Computed values

| Crystal | Space group | Case | Method | Remark | Result |
|---|---|---|---|---|---|
| Ba3Zr2TiO9 | P-3m1 | - | DFT (PBE) | doubtful | mh* (harmonic average over directions) 1.264 m₀ |
| ordered Hf0.75Zr0.25S2 | Pmm2 | - | DFT (PBEsol) | - | mh* (harmonic average over directions) 0.348 m₀ |
| AlGa2PAs2 | I-4m2 | - | TPSS | - | mh* (harmonic average over directions) 0.182 m₀ |
| CaSnPbCl6 (calcium tin lead chloride) | P312 | - | DFT (PBE) | - | mh* (harmonic average over directions) 0.874 m₀ |
| SiWO5 | Pm | - | DFT (PBEsol) | doubtful | mh* (harmonic average over directions) 3.479 m₀ |
| Au2BiGaO4 (gold bismuth gallium oxide) | P-3m1 | - | DFT (r2SCAN) | - | mh* (harmonic average over directions) 0.511 m₀ |
| NaLiTaNbO6 | R3 | - | DFT (LDA) | - | mh* (harmonic average over directions) 2.250 m₀; Hill shear modulus 75.76 GPa; aggregate Young's modulus Y (VRH) 188.6 GPa; stiffness matrix element C11 224.0 GPa; stiffness matrix element C12 57.04 GPa |
| cubic CsO4Cl | F-43m | +0.5% [110] uniaxial strain | DFT (PBE) | doubtful | mh* (harmonic average over directions) 4.259 m₀ |